Relaxed structures from a DFT study of interstitial K at the 90° Shockley partial in Si (Fd-3m)

They can include metastable forms and reference structures, such as a clean host or a free molecule. Learned potentials proposed many of the starting structures, and made any amorphous part.

The defect in the dipole's cell (KSi576, charge -1), relaxed in r2SCAN:
577
Lattice="18.8433 -18.9121 -0.0004 21.0148 18.9121 -0.0003 0 0 15.3992" pbc="T T T"
Si 16.47 -12.984 0.034
Si 23.088 -12.994 0.04
Si 18.683 -12.2 0.03
Si 25.26 -12.162 0.034
Si 11.945 -9.826 0.024
Si 7.474 -6.652 0.046
Si 9.705 -5.786 0.042
Si 30.741 5.873 0.023
Si 32.981 6.696 0.035
Si 26.256 9.059 0.001
Si 21.787 9.852 -0.001
Si 28.495 9.863 0.027
Si 15.17 12.17 0.032
Si 21.754 12.213 0.035
Si 17.345 13.001 0.036
Si 23.969 13.001 0.043
Si 21.018 -16.152 0.09
Si 16.594 -15.343 0.064
Si 9.695 -3.37 0.063
Si 31.788 -2.905 0.111
Si 5.068 -2.746 0.101
Si 35.409 2.764 0.064
Si 8.652 2.898 0.126
Si 4.349 3.567 0.094
Si 17.25 15.352 0.078
Si 23.872 15.36 0.083
Si 19.426 16.163 0.085
Si 4.746 -0.39 0.25
Si 37.974 -0.389 0.155
Si 2.491 0.403 0.176
Si 35.728 0.407 0.196
Si 31.302 -0.648 0.452
Si 9.094 0.62 0.528
Si 11.359 0.629 1.426
Si 28.84 -0.874 1.487
Si 15.736 -0.397 1.697
Si 24.624 0.401 1.729
Si 26.347 -3.659 1.821
Si 13.146 -3.473 1.823
Si 19.892 -3.539 1.835
Si 28.575 -3.108 1.802
Si 15.444 -2.742 1.822
Si 22.123 -2.735 1.829
Si 22.377 -0.381 1.775
Si 17.995 0.394 1.765
Si 18.281 2.743 1.824
Si 24.951 2.743 1.84
Si 11.779 2.91 1.785
Si 20.515 3.55 1.84
Si 27.247 3.49 1.843
Si 13.993 3.596 1.807
Si 14.057 5.934 1.846
Si 21.936 -9.86 1.918
Si 15.313 -9.813 1.924
Si 28.523 -9.797 1.869
Si 24.129 -9.064 1.909
Si 17.54 -9.042 1.915
Si 30.74 -6.79 1.867
Si 17.562 -6.683 1.876
Si 24.131 -6.73 1.873
Si 26.33 -5.981 1.855
Si 13.084 -5.853 1.876
Si 19.792 -5.897 1.87
K 29.839 1.513 1.909
Si 20.63 5.909 1.875
Si 27.338 5.868 1.89
Si 16.262 6.705 1.87
Si 22.864 6.701 1.884
Si 9.691 6.799 1.862
Si 16.283 9.049 1.908
Si 22.899 9.064 1.919
Si 11.908 9.807 1.87
Si 18.48 9.855 1.918
Si 25.13 9.85 1.929
Si 17.709 -16.144 2.009
Si 19.903 -15.353 2.008
Si 13.133 -12.959 1.972
Si 19.789 -13 1.963
Si 15.355 -12.175 1.957
Si 21.984 -12.209 1.959
Si 10.818 -9.021 1.953
Si 10.827 -6.618 1.955
Si 32.919 -5.981 1.964
Si 6.318 -5.883 1.976
Si 32.863 -3.652 2.026
Si 6.246 -3.511 2.013
Si 34.998 -2.768 2.012
Si 8.467 -2.648 2.025
Si 5.446 2.769 2.03
Si 32.181 2.81 2.027
Si 34.354 3.603 2.007
Si 7.573 3.662 2.038
Si 7.513 5.993 1.967
Si 29.598 6.639 1.956
Si 29.61 9.041 1.955
Si 18.442 12.209 1.957
Si 25.107 12.221 1.963
Si 20.64 13.005 1.965
Si 20.537 15.36 2.005
Si 22.734 16.153 2.014
Si 1.423 -0.398 2.095
Si 34.677 -0.416 2.138
Si 39.032 0.409 2.083
Si 5.812 0.422 2.2
Si 32.446 0.345 2.277
Si 8.09 -0.31 2.386
Si 12.372 -0.304 3.421
Si 27.836 0.201 3.538
Si 14.663 0.405 3.596
Si 25.38 -2.78 3.75
Si 12.024 -2.646 3.74
Si 19.064 -0.402 3.7
Si 25.6 -0.433 3.667
Si 21.312 0.408 3.71
Si 14.997 2.748 3.724
Si 10.778 3.759 3.735
Si 18.64 -9.843 3.847
Si 25.226 -9.829 3.84
Si 20.851 -9.056 3.84
Si 27.423 -9.053 3.798
Si 14.176 -9.041 3.846
Si 14.199 -6.663 3.806
Si 20.871 -6.7 3.803
Si 27.42 -6.735 3.785
Si 29.647 -6.07 3.791
Si 16.451 -5.901 3.796
Si 23.081 -5.904 3.796
Si 29.654 -3.769 3.772
Si 23.166 -3.553 3.763
Si 16.546 -3.54 3.754
Si 18.804 -2.753 3.757
Si 21.598 2.759 3.763
Si 17.218 3.539 3.752
Si 23.855 3.549 3.769
Si 17.326 5.896 3.79
Si 23.968 5.911 3.806
Si 10.785 6.064 3.775
Si 13.004 6.739 3.776
Si 19.539 6.7 3.803
Si 26.222 6.683 3.817
Si 13.007 9.058 3.796
Si 19.572 9.059 3.839
Si 15.202 9.837 3.839
Si 21.787 9.852 3.848
Si 21.017 -16.152 3.942
Si 16.595 -15.344 3.94
Si 16.469 -12.984 3.891
Si 23.088 -12.994 3.891
Si 18.682 -12.202 3.885
Si 25.26 -12.161 3.887
Si 11.937 -9.838 3.878
Si 7.474 -6.651 3.896
Si 9.705 -5.785 3.892
Si 9.696 -3.37 3.913
Si 31.769 -2.852 3.938
Si 28.256 2.655 3.865
Si 4.349 3.567 3.945
Si 30.728 5.835 3.899
Si 32.966 6.68 3.897
Si 26.256 9.063 3.851
Si 28.494 9.863 3.88
Si 15.168 12.171 3.885
Si 21.754 12.213 3.885
Si 17.342 13.004 3.888
Si 23.969 13 3.893
Si 17.245 15.357 3.936
Si 23.872 15.36 3.933
Si 19.423 16.163 3.937
Si 5.069 -2.746 3.95
Si 37.962 -0.389 4.013
Si 2.491 0.403 4.028
Si 35.41 2.766 3.967
Si 8.653 2.899 3.975
Si 30.772 3.44 3.954
Si 4.746 -0.391 4.101
Si 35.705 0.403 4.063
Si 31.31 -0.559 4.271
Si 9.095 0.62 4.377
Si 29.045 -0.604 5.327
Si 11.36 0.629 5.275
Si 15.735 -0.397 5.547
Si 22.356 -0.392 5.647
Si 17.991 0.395 5.617
Si 24.599 0.399 5.614
Si 11.779 2.91 5.635
Si 28.524 -9.799 5.72
Si 30.741 -6.798 5.723
Si 17.553 -6.695 5.728
Si 24.161 -6.695 5.724
Si 13.084 -5.853 5.727
Si 19.783 -5.906 5.724
Si 26.367 -5.926 5.707
Si 26.427 -3.588 5.676
Si 13.146 -3.473 5.673
Si 19.883 -3.548 5.69
Si 28.643 -2.893 5.658
Si 15.444 -2.742 5.672
Si 22.113 -2.744 5.687
Si 18.279 2.743 5.675
Si 24.925 2.746 5.703
Si 20.514 3.55 5.691
Si 13.993 3.595 5.657
Si 14.057 5.933 5.697
Si 20.629 5.909 5.724
Si 27.328 5.887 5.748
Si 16.262 6.704 5.72
Si 22.862 6.702 5.735
Si 9.692 6.798 5.712
Si 11.91 9.801 5.722
Si 13.101 -13.013 5.825
Si 19.796 -12.993 5.816
Si 15.326 -12.208 5.809
Si 21.992 -12.198 5.81
Si 15.296 -9.838 5.776
Si 21.95 -9.845 5.769
Si 17.526 -9.057 5.767
Si 10.815 -9.021 5.805
Si 24.145 -9.038 5.761
Si 10.826 -6.618 5.806
Si 32.911 -5.964 5.807
Si 6.318 -5.884 5.827
Si 27.204 3.514 5.766
Si 7.514 5.992 5.817
Si 29.594 6.642 5.815
Si 16.283 9.048 5.758
Si 29.609 9.043 5.807
Si 22.898 9.065 5.769
Si 18.479 9.856 5.767
Si 25.13 9.851 5.78
Si 18.441 12.211 5.807
Si 25.106 12.221 5.813
Si 20.639 13.005 5.814
Si 17.721 -16.141 5.87
Si 19.913 -15.348 5.864
Si 32.843 -3.628 5.86
Si 6.246 -3.512 5.863
Si 34.981 -2.751 5.863
Si 8.467 -2.648 5.874
Si 1.421 -0.398 5.945
Si 39.03 0.41 5.936
Si 31.98 2.664 5.885
Si 5.447 2.769 5.88
Si 34.198 3.529 5.863
Si 7.574 3.661 5.888
Si 20.536 15.361 5.856
Si 22.734 16.153 5.865
Si 34.617 -0.401 6.003
Si 5.815 0.423 6.049
Si 8.092 -0.31 6.236
Si 32.326 0.312 6.168
Si 12.37 -0.305 7.271
Si 28.017 0.308 7.309
Si 14.662 0.403 7.446
Si 25.724 -0.397 7.489
Si 27.426 -9.049 7.647
Si 27.426 -6.729 7.634
Si 29.645 -6.05 7.631
Si 16.447 -5.904 7.647
Si 23.094 -5.889 7.645
Si 29.649 -3.745 7.601
Si 16.542 -3.542 7.605
Si 23.193 -3.534 7.611
Si 18.8 -2.753 7.61
Si 25.413 -2.741 7.592
Si 12.022 -2.647 7.589
Si 19.055 -0.401 7.555
Si 21.298 0.408 7.573
Si 28.39 2.649 7.62
Si 14.996 2.746 7.573
Si 21.584 2.758 7.621
Si 17.216 3.539 7.602
Si 23.842 3.549 7.631
Si 10.779 3.759 7.585
Si 17.325 5.895 7.64
Si 10.785 6.063 7.625
Si 13.005 6.738 7.627
Si 13.008 9.057 7.648
Si 16.464 -12.99 7.739
Si 23.092 -12.991 7.741
Si 18.678 -12.203 7.733
Si 25.263 -12.157 7.736
Si 11.93 -9.85 7.727
Si 18.64 -9.844 7.696
Si 25.23 -9.824 7.69
Si 20.854 -9.05 7.689
Si 14.168 -9.049 7.696
Si 7.473 -6.651 7.747
Si 14.194 -6.669 7.657
Si 20.881 -6.693 7.652
Si 9.704 -5.786 7.742
Si 30.718 5.794 7.743
Si 23.964 5.912 7.658
Si 19.539 6.701 7.653
Si 26.216 6.688 7.677
Si 32.95 6.664 7.743
Si 19.572 9.059 7.688
Si 26.252 9.066 7.705
Si 15.201 9.842 7.684
Si 21.786 9.853 7.698
Si 28.493 9.864 7.731
Si 15.165 12.179 7.726
Si 21.754 12.213 7.734
Si 17.34 13.008 7.735
Si 23.969 13.002 7.742
Si 21.025 -16.151 7.794
Si 16.568 -15.349 7.78
Si 9.695 -3.371 7.763
Si 31.775 -2.872 7.809
Si 5.069 -2.745 7.799
Si 35.372 2.759 7.795
Si 8.654 2.899 7.825
Si 30.727 3.379 7.763
Si 4.355 3.569 7.795
Si 17.238 15.361 7.781
Si 23.873 15.36 7.782
Si 19.418 16.164 7.785
Si 4.749 -0.39 7.948
Si 37.951 -0.389 7.861
Si 2.496 0.404 7.875
Si 35.691 0.401 7.912
Si 31.32 -0.59 8.178
Si 9.095 0.62 8.227
Si 11.359 0.629 9.125
Si 29.062 -0.602 9.165
Si 15.729 -0.399 9.399
Si 24.656 0.401 9.436
Si 26.433 -3.582 9.522
Si 13.143 -3.475 9.523
Si 19.894 -3.542 9.537
Si 28.647 -2.889 9.5
Si 15.44 -2.744 9.523
Si 22.129 -2.735 9.532
Si 22.396 -0.384 9.481
Si 17.985 0.394 9.471
Si 18.273 2.743 9.527
Si 24.961 2.745 9.54
Si 11.779 2.91 9.485
Si 27.267 3.478 9.543
Si 13.993 3.593 9.506
Si 20.504 3.552 9.545
Si 14.059 5.93 9.545
Si 15.296 -9.84 9.624
Si 21.951 -9.844 9.618
Si 28.526 -9.796 9.569
Si 17.527 -9.056 9.615
Si 24.146 -9.036 9.609
Si 30.74 -6.784 9.566
Si 17.557 -6.693 9.576
Si 24.165 -6.692 9.573
Si 13.081 -5.856 9.576
Si 19.789 -5.901 9.571
Si 26.37 -5.921 9.554
Si 20.626 5.91 9.576
Si 27.337 5.861 9.587
Si 16.261 6.706 9.568
Si 22.86 6.704 9.586
Si 9.693 6.8 9.562
Si 16.283 9.051 9.604
Si 22.897 9.067 9.619
Si 11.909 9.811 9.569
Si 18.479 9.857 9.616
Si 25.127 9.856 9.631
Si 17.712 -16.141 9.707
Si 19.906 -15.348 9.706
Si 13.096 -13.019 9.67
Si 19.796 -12.993 9.663
Si 15.323 -12.21 9.657
Si 21.992 -12.198 9.658
Si 10.814 -9.025 9.653
Si 10.825 -6.621 9.655
Si 32.917 -5.971 9.659
Si 6.316 -5.879 9.675
Si 32.856 -3.64 9.721
Si 6.246 -3.509 9.712
Si 34.989 -2.752 9.718
Si 8.467 -2.647 9.723
Si 31.962 2.655 9.716
Si 5.452 2.77 9.729
Si 34.185 3.522 9.704
Si 7.578 3.663 9.737
Si 7.515 5.994 9.667
Si 29.595 6.63 9.655
Si 29.608 9.035 9.654
Si 18.441 12.212 9.654
Si 25.105 12.225 9.663
Si 20.639 13.005 9.663
Si 20.535 15.361 9.703
Si 22.733 16.153 9.712
Si 1.424 -0.397 9.789
Si 39.035 0.412 9.776
Si 34.631 -0.402 9.863
Si 5.815 0.423 9.899
Si 32.345 0.315 10.048
Si 8.092 -0.31 10.085
Si 12.368 -0.304 11.121
Si 28.044 0.299 11.175
Si 25.746 -0.391 11.335
Si 14.657 0.405 11.297
Si 29.652 -3.736 11.449
Si 25.423 -2.737 11.441
Si 12.021 -2.645 11.439
Si 19.067 -0.402 11.399
Si 21.319 0.406 11.408
Si 28.398 2.645 11.449
Si 14.994 2.748 11.426
Si 10.779 3.758 11.435
Si 18.643 -9.841 11.543
Si 25.231 -9.823 11.538
Si 14.17 -9.049 11.543
Si 20.856 -9.048 11.537
Si 27.427 -9.046 11.495
Si 14.196 -6.668 11.505
Si 20.884 -6.689 11.5
Si 27.427 -6.725 11.481
Si 29.646 -6.044 11.479
Si 16.448 -5.904 11.495
Si 23.098 -5.884 11.493
Si 16.545 -3.542 11.453
Si 23.2 -3.528 11.46
Si 18.803 -2.753 11.456
Si 21.596 2.759 11.46
Si 17.213 3.541 11.453
Si 23.854 3.548 11.463
Si 17.323 5.898 11.49
Si 23.968 5.911 11.505
Si 10.785 6.062 11.474
Si 13.005 6.736 11.473
Si 19.537 6.702 11.503
Si 26.222 6.685 11.511
Si 13.009 9.054 11.49
Si 19.571 9.06 11.537
Si 26.254 9.065 11.548
Si 15.203 9.837 11.534
Si 21.786 9.854 11.548
Si 21.024 -16.15 11.636
Si 16.573 -15.347 11.621
Si 16.467 -12.988 11.584
Si 23.092 -12.991 11.589
Si 18.681 -12.201 11.58
Si 25.263 -12.156 11.585
Si 11.931 -9.849 11.575
Si 7.472 -6.647 11.593
Si 9.704 -5.784 11.591
Si 9.694 -3.37 11.613
Si 5.069 -2.746 11.649
Si 35.38 2.76 11.632
Si 30.735 3.378 11.607
Si 4.354 3.57 11.642
Si 30.723 5.796 11.587
Si 32.953 6.665 11.589
Si 28.492 9.869 11.573
Si 15.17 12.171 11.577
Si 21.753 12.213 11.583
Si 17.343 13.005 11.585
Si 23.968 13.002 11.593
Si 17.244 15.357 11.633
Si 23.872 15.361 11.631
Si 19.423 16.164 11.635
Si 31.783 -2.876 11.662
Si 37.969 -0.388 11.703
Si 2.494 0.404 11.722
Si 8.654 2.898 11.675
Si 4.747 -0.39 11.797
Si 35.721 0.407 11.756
Si 31.343 -0.594 12.047
Si 9.093 0.62 12.078
Si 29.081 -0.6 13.044
Si 11.358 0.629 12.977
Si 15.735 -0.395 13.245
Si 22.394 -0.389 13.327
Si 17.991 0.396 13.313
Si 24.657 0.395 13.278
Si 11.778 2.91 13.336
Si 27.233 3.504 13.336
Si 28.524 -9.8 13.416
Si 30.744 -6.801 13.404
Si 17.557 -6.693 13.424
Si 24.164 -6.692 13.422
Si 13.085 -5.85 13.424
Si 19.787 -5.903 13.419
Si 26.37 -5.921 13.403
Si 26.434 -3.581 13.373
Si 13.146 -3.471 13.372
Si 19.891 -3.544 13.384
Si 28.65 -2.889 13.353
Si 15.444 -2.741 13.371
Si 22.123 -2.738 13.379
Si 18.279 2.745 13.374
Si 24.948 2.744 13.381
Si 13.991 3.596 13.358
Si 20.514 3.551 13.389
Si 14.057 5.934 13.397
Si 20.63 5.91 13.423
Si 27.337 5.88 13.432
Si 16.261 6.706 13.42
Si 22.863 6.701 13.434
Si 9.691 6.797 13.41
Si 11.911 9.799 13.412
Si 17.722 -16.14 13.548
Si 13.105 -13.014 13.515
Si 19.797 -12.992 13.51
Si 15.33 -12.207 13.503
Si 21.993 -12.197 13.507
Si 15.298 -9.837 13.472
Si 21.951 -9.843 13.466
Si 17.529 -9.055 13.463
Si 10.818 -9.017 13.5
Si 24.146 -9.036 13.458
Si 10.827 -6.615 13.503
Si 32.92 -5.982 13.509
Si 6.317 -5.883 13.526
Si 31.995 2.647 13.542
Si 34.205 3.526 13.542
Si 7.513 5.991 13.515
Si 29.597 6.655 13.488
Si 16.283 9.049 13.456
Si 22.898 9.065 13.469
Si 29.609 9.052 13.496
Si 25.13 9.85 13.479
Si 18.479 9.855 13.467
Si 18.442 12.209 13.504
Si 25.106 12.221 13.513
Si 20.64 13.005 13.514
Si 19.913 -15.347 13.551
Si 32.863 -3.653 13.569
Si 6.245 -3.511 13.562
Si 34.993 -2.753 13.566
Si 8.466 -2.648 13.574
Si 1.426 -0.397 13.64
Si 39.039 0.412 13.626
Si 5.446 2.769 13.579
Si 7.574 3.661 13.587
Si 20.538 15.36 13.552
Si 22.736 16.154 13.563
Si 34.653 -0.399 13.693
Si 5.811 0.422 13.749
Si 8.089 -0.31 13.936
Si 32.377 0.305 13.909
Si 12.371 -0.305 14.971
Si 28.014 0.297 15.009
Si 14.663 0.405 15.146
Si 19.065 -0.398 15.243
Si 25.721 -0.397 15.193
Si 28.366 2.726 15.23
Si 27.423 -9.056 15.343
Si 20.879 -6.693 15.348
Si 27.42 -6.738 15.329
Si 29.648 -6.082 15.318
Si 16.454 -5.897 15.344
Si 23.09 -5.893 15.342
Si 29.66 -3.783 15.277
Si 16.548 -3.537 15.302
Si 23.187 -3.535 15.307
Si 18.806 -2.75 15.304
Si 25.405 -2.745 15.286
Si 12.023 -2.646 15.289
Si 21.312 0.409 15.251
Si 14.998 2.748 15.274
Si 21.597 2.758 15.311
Si 17.217 3.54 15.302
Si 23.859 3.546 15.316
Si 10.777 3.759 15.286
Si 17.325 5.897 15.34
Si 10.784 6.064 15.325
Si 13.003 6.74 15.326
Si 13.006 9.06 15.344
Si 18.642 -9.841 15.393
Si 25.226 -9.83 15.387
Si 20.855 -9.051 15.386
Si 14.181 -9.033 15.392
Si 14.201 -6.657 15.354
Si 30.819 3.5 15.397
Si 23.969 5.91 15.354
Si 19.54 6.7 15.353
Si 26.223 6.678 15.366
Si 19.572 9.059 15.388
Si 15.203 9.837 15.387
